Calculated properties

hydroxylated (111)-oriented slab of bixbyite In2O3 with 3.4 bridged OH groups per nm², C atom (in C2F3O2; bonded to 3 F and C) of the adsorbed product of the step OH* + CF3COOH → O2CCF3* + H2O, coverage 0.56 per nm² by HSE06 ΔSCF on r²SCAN+rVV10 geometries (remark: its lab check passed, but had no case like this; the product may have lower forms) → BE(C 1s) relative to E_vac of the surface prior to adsorption (single-line experimental calibration) 297.26 eV
AlN (space group P63mc), Ni on Al's site at the threading screw (c-type) dislocation, Burgers vector [0001], line along [0001], lowest core structure found, one defect per 10.0 Å of line by HSE06 on r²SCAN geometries (remark: the same calculation in r2SCAN missed its lab check in Si) → E_b to the dislocation (E_b > 0 attractive), E_F − E_VBM = 1.8 eV 2.86 eV, E_b to the dislocation (E_b > 0 attractive), E_F − E_VBM = 3.94 eV 2.21 eV
bare Co(0001), surface Co atom (bonded to 9 Co, and to Al of the adsorbate; level with the adsorbate-free surface's top heavy atom; one of 3 alike) beside reacted AlMeCl2 (split into CH3Al (on Co) and 2 × Cl (on Co)), coverage 1.19 per nm² by r²SCAN+rVV10 (remark: other products may be lower) → smallest bond length d(Co–Co) 2.39 Å, longest Co-Co bond distance 2.50 Å, cobalt–aluminum bond distance to the adsorbate 2.41 Å
the reaction SiHCl3* → SiCl3* + H* on Si-terminated NbSi2(10-12) precovered with 13.7 Si per nm², 1.53 nm² cell by harmonic transition-state theory on RPBE//rev-vdW-DF2 (remark: the layer has a lower arrangement that the search missed; the surface itself rearranges; may be too fast, as any rise to the separated fragments isn't counted) → log10 of the reaction probability per gas-surface collision at 300 °C -12.9
added fluorine atom in amorphous Ta50Si20N30, mean over cells, without zero-point energy by r2SCAN (remark: not checked against measurements; a most stable site has a host atom moved to another place, and a lower one may have been missed; the glass itself settled at a site, which makes this unsure; a learned potential made the glass) → absorption energy per atom at the most stable site relative to F2 gas -3.43 eV
added oxygen atom in amorphous Hf41Si11N48, mean over cells, no tunneling by RPBE + harmonic transition-state theory on rescaled r²SCAN geometries and vibrations (remark: not checked against measurements; an unconverged hop may be higher; the glass itself settled at a saddle, which makes this unsure; a most stable site has a host atom moved to another place, and a lower one may have been missed; for H in metallic glasses such barriers are mostly above the measured ones; a learned potential made the glass; may be off by several orders of magnitude) → diffusion coefficient at 25 °C as log₁₀(D/(m²/s)) -48.2, diffusion coefficient at 100 °C as log₁₀(D/(m²/s)) -39.8, diffusion coefficient at 400 °C as log₁₀(D/(m²/s)) -24.9
bare Al(111), Cl atom (bonded to Al of the surface) of the adsorbed product of the step BCl3 → BCl2* + Cl*, coverage 0.91 per nm² by RPBE ΔSCF on r²SCAN+rVV10 geometries (remark: not checked against measurements; the product may have lower forms) → ΔBE(Cl 2p3/2) vs. Cl bonded to B in BCl3(g) (adsorbate-free surface work function Φ added) -4.71 eV
4H-SiC (space group P63mc), B on Si's site next to Cl on C's site, 4H polytype, charge -1, spin 1/2, on the hexagonal site of C and the quasi-cubic site of Si, about C1 symmetry, nucleus: B with 3 C at 1.65 Å, part of the defect, 3.91 Å from the atom with the most spin by DD-PBE0 on HSE06 geometries → isotropic ¹¹B hyperfine coupling constant 1.49 MHz, b(¹¹B) (A∥ = a + 2b) 0.36 MHz, nuclear quadrupole coupling constant of ¹¹B 3.85 MHz, site spin magnetisation (Voronoi-cell integration) 0.003 electrons
adsorbate-free (100) surface of Si0.5Ge0.5 with p(2×2)-ordered tilted dimers, intact adsorbed acetylacetone (enol), coverage 0.82 per nm² by r²SCAN on r²SCAN+rVV10 geometries (remark: one random arrangement of the alloy) → adsorption-induced vacuum level shift ΔE_vac (relative to the surface without adsorbate) -0.41 eV
M-phase (P21/c) Hf0.5Zr0.5O2 (001) film with 2 layers of metal ions and vacuum on both sides, Hf and Zr in alternate planes, with 2 H2O taken up on each face per 27 Å² cell by HSE06 on r²SCAN+rVV10 geometries (remark: the same calculation in r2SCAN+rVV10 missed its lab check) → surface energy per unit area (mean of both faces, relative to the crystal and free H2O at 0 K) 0.03 J/m²
gaseous Nb(NH2)4Cl by ωB97X-D3(BJ) → μ_tot 4.61 D
InGaZnO4 (space group #10), Rh_Ga, Ga and Zn ordered in rows, charge 0, spin 1, about Cs symmetry, nucleus: O with 1 Rh at 2.01 Å and 3 In at 2.21 to 2.24 Å, 2.01 Å from the atom with the most spin by r²SCAN on HSE06 geometries (remark: in a test radical the isotropic part was over 25% off the all-electron value) → ¹⁷O isotropic hyperfine coupling constant -2.05 MHz, axial component of the ¹⁷O hyperfine tensor, (A∥ − A_iso)/2 1.98 MHz
V_O with 2 added F near the m-HfO2(001)/a-SiO2 interface, 5.9 Å into the monoclinic HfO2 from interface 1 by HSE06 (remark: one site in one model; its depth differs with its charge; not checked against measurements) → passivation reaction energy (negative if exothermic) exchanging atoms with F2 molecules (Fermi level at mid-gap of monoclinic HfO2) -7.89 eV, passivation reaction energy (negative if exothermic) from 2 HF, releasing H2 (Fermi level at mid-gap of monoclinic HfO2) -2.08 eV
reaction H2* + Cl* → HCl* + H* on Si-terminated Mo3Si(110) precovered with 8.9 Cl per nm², 1.35 nm² cell by optB88-vdW//rev-vdW-DF2 (remark: the same calculation in rev-vdW-DF2 missed its lab check on clean surfaces' barriers; the layer rearranges into a higher form than its reference, and a lower one may exist; the barrier may be too low, as DFT didn't follow the whole path) → E_TS − E_IS, with the reactants adsorbed separately as the initial state 0.91 eV, reverse E_a relative to isolated adsorbed products 1.37 eV
PtAl (space group #198), free-standing (100) slab, 1.22 nm thick,, 10 atomic layers, both faces Al/Pt-terminated and cut 0.92 Å above the next Al/Pt layer, with 4.2 O atoms/nm² adsorbed in an ordered layer on the top face, 300 K, current along the less conductive in-plane <100> axis by r2SCAN (remark: not checked against measurements) → width-normalized ballistic conductance 3.55 G₀/nm, area-normalized ballistic conductance 0.226 ×10¹⁵ S/m², bulk-normalized ballistic conductance per area 1.12, (σ/τ)/(σ/τ)_bulk at equal constant τ 0.886, fraction of the adsorbate-free film's ballistic conductance along the same lattice direction 0.724
atomic F on the Ir(100) surface, 1.7 F atoms/nm², most stable site by rev-vdW-DF2 (remark: the real surface reconstructs, unlike this one) → height h of F above the top atoms of the bare surface 1.63 Å, minimum F–Ir interatomic distance 2.14 Å, atoms-in-molecules (AIM) charge of fluorine -0.57 e
(110) face of GaP, otherwise bare, reaction H2(g) + CH3* → H* + CH4(g) (exchange with a surface group; the molecule's H atom bonds to the surface group's C atom, and the rest of the molecule stays on the surface) at a surface Ga atom, a neighbouring P bears H, 1.25 nm² cell by HSE06-D3(BJ)//r²SCAN+rVV10 (remark: its k-points omit Γ, so the gap may be too wide) → calculated E_LUMO − E_HOMO of the thin slab before the step (surface states counted) 2.38 eV, vacuum-referenced highest occupied level of the unreacted slab -5.88 eV, energy of the slab's lowest unoccupied state relative to the vacuum level before reaction -3.50 eV, calculated electronic gap of the thin slab model with its surface states in the TS structure 2.45 eV, calculated band gap of the thin slab after the reaction step (surface states included, any gas-phase product removed) 2.41 eV, vacuum-referenced highest occupied level of the reacted slab once any volatile product has desorbed -5.99 eV
clean c(4×4)β-reconstructed AlAs(001) surface, reaction GaCH3(g) → GaCH3* (adsorption of a growth species), 1.28 nm² cell by r²SCAN+rVV10 (remark: a bond of the slab itself opens; its k-points omit Γ, so the gap may be too wide) → top of the occupied states of the slab before adsorption, relative to vacuum -5.33 eV, lowest empty level of the slab prior to adsorption, with respect to the vacuum level -4.16 eV, slab HOMO after adsorption w.r.t. the vacuum level -4.94 eV, LUMO of the slab with the adsorbed molecule vs. vacuum -4.13 eV
a 2-atom Mg cluster on bare NiAl(110), lowest form found, unreacted with the surface by r²SCAN+rVV10 (remark: this method missed its lab check) → binding energy per atom relative to isolated adatoms (positive = bound) -0.03 eV, detachment energy of one atom to an isolated adatom -0.06 eV, formation energy per atom with respect to bulk metal -0.20 eV, energy released per atom on forming the adsorbed cluster from free gas-phase atoms (positive if exothermic) 2.02 eV
AlAs:Ge (F-43m, N_Ge = 3.4×10²⁰ cm⁻³, 1.56% of As sites), periodic array of neutral dopants, at the undoped r2SCAN lattice, no spin-orbit coupling by r2SCAN (remark: not checked against measurements; its carriers are neither clearly free nor bound; the valence band edge is ill-defined) → calculated mean energy of the in-gap dopant band (VBM = 0) 0.08 eV, calculated in-gap impurity band minimum (energy above the VBM) 0.05 eV, calculated in-gap impurity band top (VBM = 0) 0.15 eV, filling fraction of the dopant-induced band in the gap 70 %, Ge contribution to the impurity band in the band gap 17 %, combined contribution of the sites adjacent to the Ge dopant to the in-gap defect band 9 %
elementary step H2* → 2 H* on the Si-terminated (111) surface of NiSi2 bearing 9.5 preadsorbed Cl per nm², 1.15 nm² cell by rev-vdW-DF2 (remark: this method missed its lab check on clean surfaces' barriers; the surface itself rearranges; DFT didn't follow the whole path) → barrier height from the adsorbed reactant to the transition state 0.99 eV, reverse E_a relative to isolated adsorbed products 1.10 eV, transition-state energy relative to the gas-phase reactant 0.93 eV, ΔE_a,app (covered − clean), with gas-phase reference states 0.18 eV
Ge (Fd-3m) with Zn on 3.12% of the Ge sites (1.4×10²¹ cm⁻³), periodic array of neutral dopants, at the undoped r2SCAN lattice, no spin-orbit coupling, conduction band edge taken at L by r2SCAN (remark: not checked against measurements) → shift of the valence band maximum on doping, referenced to the host atomic cores 0.321 eV, valence-band-edge spectral weight after doping 89 %, Zn character of the VBM 5.4 %, E_C(doped) − E_C(undoped) with the host cores aligned 0.176 eV, Bloch character retained by the conduction band edge 92 %, Zn-projected weight of the conduction-band edge 1.4 %
interstitial metal atom, Fe, in a-SiN:H with hydrogen concentration of 20 at.%, charge +3, Fermi level at mid-gap, mean over cells' lowest sites by HSE06 on r²SCAN geometries (remark: not checked against measurements; the glass is a bond-switching model; the guest binds to a flaw of the glass in some cells) → insertion energy relative to an isolated Fe atom 1.41 eV
Co occupying Si sites at the (131) twin plane in C54 TiSi2, 1.37 solute atoms per nm², with a the shortest axis and c the longest by RPBE (remark: not checked against measurements) → segregation energy from the same sort of site in bulk TiSi2 (negative if bound) at the most stable site -1.29 eV
Ga-vacancy defect near the interface of a pseudomorphically strained Al0.25Ga0.75N epilayer on GaN(0001), 1.0 Å into the Al0.25Ga0.75N from interface 2, the N face, (000-1), of GaN against Al0.25Ga0.75N, at a site bonded to 4 N by TASK (remark: one site in one model; the defect moves or rebonds away from this site; a broken-symmetry spin state; the same calculation in HSE06 missed its lab check) → disproportionation energy U_eff for 2 D^q → D^(q+1) + D^(q−1), q = +1 0.38 eV
low-cristobalite SiO2(101) with 4.9 Si–CH3 per square nanometre, etch step (*O)3Si(CH3) + HF(g) + NH3(g) → (*O)3SiF + CH4(g) + NH3(g) (HF replacing CH3, with NH3 as the proton's relay), 1.63 nm² cell by HSE06-D3(BJ)//r²SCAN+rVV10 (remark: not checked against measurements) → co-adsorption energy of the two reactant molecules (negative if bound) -0.94 eV, energy of reaction for infinitely separated reactants and products -1.50 eV, energy of the adsorbed products relative to the separated reactants -1.90 eV, desorption energy E_des of both gas-phase products 0.41 eV
amorphous InGaZnO_x (In/Ga/Zn molar ratio 1/3/2), O atom (neighbours Zn at 1.99 Å (which has 4 O), Zn at 2.03 Å (4 O), In at 2.11 Å (5 O), In at 2.12 Å (5 O); 2.42 Å from the defect) at interstitial H (charge -1; as H on metal; nearest metals Zn at 1.8 Å, In at 2.0 Å, Zn at 2.6 Å, Ga at 2.8 Å and Ga at 2.9 Å) by HSE06 ΔSCF on r²SCAN geometries (remark: not checked against measurements; a learned potential made the glass; usually not the lowest form at this charge; without the cell's charged background, about 0.2 eV higher per unit of positive charge) → O 1s BE shift vs. mean O BE of the defect-free film -0.86 eV
monoclinic ZrO2 (space group #14), N_O-Sc_Zr pair, charge -1, spin 1/2, on the O site with 4 Zr at a mean 2.21 Å, about C1 symmetry, nucleus: O with 3 Zr at 2.05 to 2.18 Å, 2.83 Å from the atom with the most spin by HSE06 (remark: this charge is never the stable one) → PAW-sphere p spin population of the atom 0.023 electrons
initially bare GaN(10-10) with 4.1 N per nm² removed and 3 F put in place of each, 0.99 nm² cell by HSE06//r²SCAN+rVV10 → valence band maximum of the slab's upper half relative to vacuum -8.77 eV, E_LUMO − E_vac for the upper half of the slab -4.93 eV
glassy Ga2O3, Ga atom (bonded to 5 O; to 4 O without the defect; 3.78 Å from the defect) at interstitial H (charge -1; as a hydroxyl; nearest metals Ga at 2.5 Å, Ga at 2.5 Å, Ga at 2.8 Å, Ga at 2.9 Å and Ga at 3.1 Å) by HSE06 on r²SCAN geometries (remark: such values missed their lab check; a learned potential made the glass; metals trap two of the electrons) → ⁷¹Ga quadrupolar coupling constant C_Q 18.7 MHz
WC (space group P-6m2), dissolved Hf, rich limits set by the pure elements or spontaneous vacancies, ignoring other compounds by r2SCAN (remark: this method missed its lab check; may not be converged with the cell's size; this route is in doubt) → equilibrium activation energy Q for diffusion via W vacancies in the W-rich limit, measured from its lowest-energy site 9.78 eV, equilibrium activation energy for diffusion by the W vacancy mechanism, relative to its most stable site (C-rich limit) 9.32 eV
CHNC adsorbed on Al/Ru-terminated RuAl(110) by rev-vdW-DF2 (remark: this method missed its lab check) → formation energy relative to CH4(g), NH3(g) and H2(g) 3.32 eV